r²SCAN+D4 predicts that neutral I on the Zn site (IZn) in ZnSbI (space group Cmcm) (periodic cell with 30 atoms) (remark: doubtful) has a net spin moment of the cell of 0.254 μB and a largest spin moment on one atom of 0.043 μB. DFT-LDA predicts that a substitutional Pt impurity at the Ni site (PtNi) in Pd7Ni intermetallic (space group Fm-3m) (1/4 substitution) (remark: doubtful) has a net spin moment of the cell of 7.515 μB. r²SCAN+D3(BJ)-ATM gives a neutral O vacancy (next to 4 La) in La6IrO12 (space group R-3) (38-atom cell) a net spin moment of the cell of 4 μB and a largest spin moment on one atom of 1.017 μB. DFT (r2SCAN) predicts that a neutral V-on-Zn antisite in Zn2V3O8 (space group C2/m) (26-atom cell) has a net spin moment of the cell of 9 μB and a largest spin moment on one atom of 1.173 μB. TASK gives a substitutional P impurity at the Po site (PPo) in Ba2CdPoO6 (space group Fm-3m) (1/4 substitution) a net spin moment of the cell of 1.047 μB and a largest spin moment on one atom of 0.169 μB. DFT (r2SCAN) predicts that a substitutional Fe impurity at the Ni site (FeNi) in YNi4In intermetallic (space group F-43m) (1/16 substitution) (remark: doubtful) has a net spin moment of the cell of 4.245 μB. MS-B86bl gives Ir substituting for Si in beta-Si3N4 (space group P63/m) (1 in 18) a net spin moment of the cell of 0.999 μB and a largest spin moment on one atom of 0.549 μB. DFT (r2SCAN) predicts that a substitutional Au impurity at the Mg site (AuMg) in MgZn3Si2O8 (space group Imm2) (1/4 substitution) has a net spin moment of the cell of 1 μB and a largest spin moment on one atom of 0.312 μB. rMS-RPBEl gives neutral Cd on the Te site (CdTe) (site 2 of 7) in cadmium mercury telluride (Cd6HgTe7) (space group R3m) (periodic cell with 42 atoms) a net spin moment of the cell of 0.000 μB and a largest spin moment on one atom of 0.000 μB. rVV10 gives Al substituting for Mo (site 2 of 2) in WMoS4 (space group R3m) (16.7% Al) (remark: doubtful) a net spin moment of the cell of 0.272 μB and a largest spin moment on one atom of 0.077 μB. DFT (r2SCAN) gives a substitutional Sb impurity at the Te site (SbTe) in Cd2HgSe2Te (space group P3m1) (1/4 substitution) (remark: doubtful: the moment doesn't fit the electron count, so bands are partly filled on this k-mesh) a net spin moment of the cell of 0.556 μB and a largest spin moment on one atom of 0.123 μB. B3PW91 predicts that a substitutional Rh impurity at the Sr site (RhSr) in rock salt strontium oxide (space group Fm-3m) (1/27 substitution) (remark: doubtful: a missing or small moment may come from starting with too little spin, or none) has a net spin moment of the cell of 1 μB and a largest spin moment on one atom of 0.840 μB.